DFT results

The reaction Zr-O-H* + Hf(NMe2)4 → Zr-O-Hf(NMe2)3* + HNMe2 (next cycle's ligand exchange; following O-H* + ZrCl4 → O-ZrCl3* + HCl and then O-ZrCl3* + H2O → O-ZrCl2(OH)* + HCl and then O-ZrCl2(OH)* + H2O → O-ZrCl(OH)2* + HCl and then O-ZrCl(OH)2* + H2O → O-Zr(OH)3* + HCl; the grafted Zr is bonded to one O and one OH of the surface) on hydroxylated (101) surface of α-cristobalite SiO2, 4.9 OH nm⁻², all single silanols (1.63 nm² surface cell) was studied in rev-vdW-DF2//r2SCAN+rVV10 (remark: r2SCAN+rVV10 missed its lab check on barriers; a lower path may exist), where its transition-state energy relative to the adsorbed state equals 0.09 eV, its ETS relative to separated reactants equals -1.62 eV, its Ea,rev (from adsorbed products) equals 0.97 eV and its overall energy barrier including desorption (largest rise from any state to a later one) equals 1.33 eV.
Within ωB97M-V//r2SCAN+rVV10, the etch step (*Si)GeF3 + HF(g) + H2O(g) → *SiH + GeF4(g) + H2O(g) (HF breaking the last Ge-Si back bond, with H2O as the proton's relay) on Si(111) with one H on each top Si atom (1.15 nm² surface cell) (remark: r2SCAN+rVV10 missed its lab check on barriers) is found to have a ΔE‡ relative to the adsorbed state of 2.22 eV, a transition state energy with respect to the separated reactants of 1.31 eV and a reverse activation barrier relative to the adsorbed products of 1.65 eV.